DFT results

Compound; Space group; System; Method; Remark; Result; measured
orthorhombic V-Cr-Rh compound V2CrRh5; Amm2; Amm2-ordered, unlike-pair fraction 100%; OFR2; not the ground state; magnetization M 0.30 μB per atom; -
hexagonal In2S4Zn; P-3m1; -; rev-vdW-DF2; -; formation energy from the elements -0.67 eV/atom; -
tetragonal vanadium molybdenum silicide (VMo5Si2); P-4m2; -; GGA-PBEsol; -; electronic density of states near the Fermi level (within about 0.2 eV) 0.497 states/eV per atom; -
monoclinic palladium platinum bismuth oxide (PdPtBi2O8); P2/m; -; GGA-PBEsol; -; ⟨dNN⟩ (Pd site, 6-fold coordination) 2.036 Å; -
CdGeBr4; C2/m; -; BEEF-vdW; -; "VRH shear modulus G 6.77 GPa; Hill-averaged Young's modulus 17.55 GPa; Poisson's ratio (Hill) 0.297"; -
rhombohedral Co-Cu-Al compound Co2Cu4Al; R3m; -; PET-OMat-S (machine-learned potential); -; wavenumber of the lowest-lying optical phonon at the Brillouin zone centre (negative if imaginary) 53.54 cm-1; -
tetragonal strontium aluminum oxide (Sr3Al2O6); I4/mmm; -2.4% equibiaxial strain in (100); r²SCAN; -; calculated electronic band gap 2.83 eV; unstrained Sr3Al2O6 (Pa-3): band gap 6.3 eV
monoclinic Mo-Ag-Au compound Mo16AgAu; C2/m; -; SOGGA; -; electronic density of states near the Fermi level (within about 0.4 eV) 0.868 states/eV per atom; -
NiIn4Ag; P4/mmm; +1% biaxial strain in the (001) plane; MACE-MPA-0 (machine-learned potential); -; atomic volume 21.5 Å^3/atom; -
orthorhombic perovskite MoO3Sr; Imma; under +2.25% shear between [100] and [001]; r²SCAN; doubtful; electronic density of states near the Fermi level (within about 0.2 eV) 0.410 states/eV per atom; -
LiB; P63/mmc; on the lattice of RhB; r²SCAN; -; "electronic density of states near the Fermi level (within about 0.2 eV) 0.526 states/eV per atom; average band velocity magnitude at EF 5.671 10⁵ m/s"; -
orthorhombic cesium lithium selenide (CsLiSe); Cmcm; -; PET-MAD-S 1.6+D3(BJ) (machine-learned potential); -; atomic volume 37.9 Å^3/atom; -
NaLi3ZrSe2S2; Cmm2; -; r2SCAN+SOC; -; calculated minimum direct band gap 3.498 eV; -
orthorhombic Sr-Au-Bi compound Sr2Au2Bi; Immm; -; mBEEF; -; electronic density of states near the Fermi level (within about 0.2 eV) 0.374 states/eV per atom; -
monoclinic titanium tantalum silicide (Ti2Ta3Si4); P2_1/c; -; HSE12+SOC; -; electronic density of states near the Fermi level (within about 0.4 eV) 0.294 states/eV per atom; -
tetragonal CdGeSe4Zn; I-4; -1.5% equibiaxial strain in (001); r2SCAN0; -; calculated electronic band gap 2.75 eV; -